Computed values

When a two-dimensional (2D) nanosheet of α-TiCl3 (1 ML) is calculated with PBE+D3(BJ), the density of states within about 0.2 eV of the Fermi level is 0.681 states/eV per atom, the spin polarisation near the Fermi level is 99.99 % and the largest spin moment on one atom is 0.740 μB.
We ran PBE on MoGeSi(110) surface (I4mm, no. 107) (9.2 Å thick) and found that its density of states within about 0.2 eV of the Fermi level is 0.546 states/eV per atom.
When CoFe(11-20) surface (P-6m2, no. 187) (7.4 Å thick) is calculated with r²SCAN (remark: doubtful), the density of states within about 0.2 eV of the Fermi level is 2.322 states/eV per atom.
When Cr2In(110) surface (I4/mmm, no. 139) (8.5 Å thick) is calculated with r2SCAN+rVV10, the density of states within about 0.2 eV of the Fermi level is 0.603 states/eV per atom.
We ran PBEsol on Cu3Al2(100) surface (C2/m, no. 12) (7.1 Å thick) and found that its density of states within about 0.2 eV of the Fermi level is 0.344 states/eV per atom.
When L10 FePt(110) surface (P4/mmm, no. 123) (11.4 Å thick) is calculated with PBE, the density of states within about 0.2 eV of the Fermi level is 0.871 states/eV per atom and the largest spin moment on one atom is 3.098 μB.
We ran PBEsol on the (100) surface of TaVP2 (Imm2) (8.0 Å film) and found that its density of states within about 0.2 eV of the Fermi level is 0.836 states/eV per atom.
We ran revPBE on ZrTi4N5 (Immm, no. 71) and found that its density of states within about 0.2 eV of the Fermi level is 0.399 states/eV per atom.
When NiAs-type CrSb is calculated with LDA (remark: doubtful), the density of states within about 0.2 eV of the Fermi level is 0.690 states/eV per atom and the mean Fermi velocity is 3.535 10⁵ m/s.
We ran LDA on CaAu2Cd (Fm-3m, no. 225) and found that its density of states within about 0.2 eV of the Fermi level is 0.382 states/eV per atom and its mean Fermi velocity is 9.209 10⁵ m/s.
We ran PBE on ReSTe (P63mc, no. 186) and found that its density of states within about 0.2 eV of the Fermi level is 0.768 states/eV per atom.
We ran PBE on CdSe(001) surface (Fm-3m, no. 225) (8.6 Å thick) (remark: doubtful) and found that its density of states within about 0.2 eV of the Fermi level is 0.192 states/eV per atom.
We ran PBE on the (110) surface of InLiO (P4/mmm) (8.3 Å film) and found that its density of states within about 0.2 eV of the Fermi level is 0.171 states/eV per atom.
When a (010) film of TiAl2 (about 12 Å thick) is calculated with PBE, the density of states within about 0.2 eV of the Fermi level is 0.481 states/eV per atom.
When B20-type MnGe(001) surface (9.4 Å thick) is calculated with LDA, the density of states within about 0.2 eV of the Fermi level is 0.802 states/eV per atom, the spin polarisation near the Fermi level is -5.61 % and the largest spin moment on one atom is 2.715 μB.
When NaCu4Sb2(11-20) surface (R-3m, no. 166) (6.4 Å thick) is calculated with PBE, the density of states within about 0.2 eV of the Fermi level is 0.361 states/eV per atom.